Calculated properties

r2SCAN predicts that MoZnB in No. 63 has a density of 8.19 g/cm³, a cohesive energy of 4.68 eV/atom and a states at Fermi level of 0.36 per eV per atom.

r²SCAN+rVV10 gives KLaO₂ in No. 166 a calculated least direct gap of 4.17 eV.

r2SCAN predicts that CaSnF₆ in No. 225 has a calculated least direct gap of 6.67 eV.

HSE06 predicts that Hg₉O₆Br₂ in No. 2 has a calculated least direct gap of 2.16 eV.

PBE gives Gd₂MgSi₂ in No. 127 a bulk modulus of 73 GPa.

r2SCAN gives RbLaHf₂O₆ in No. 125 a net moment of 0.00 μB per atom.

r²SCAN+rVV10 predicts that NaIn₅Se₅S₃ in No. 8 has a calculated least direct gap of 1.34 eV.

PBEsol predicts that MgNiF6 in R-3 (compare: mixture) has a volume in PBEsol of 11.17 Å³ per atom and a formation energy in PBEsol of -2.210 eV per atom.

r2SCAN gives ZrTa₂B₇ in No. 12 a net moment of 0.00 μB per atom.

AFQMC on cohesion (with the RPA's size correction) predicts that elpasolite-type (NH₄)₂NaAlF₆ has a cohesive energy by AFQMC of 4.00 eV per atom and a share of the cohesive energy that comes from correlation of 29 %.

PBE predicts that thortveitite-type Cu₂P₂O₇ has an energy of formation of -1.57 eV per atom.

r2SCAN predicts that Li₆CaPb₂ in No. 164 has an energy of formation of -0.42 eV per atom.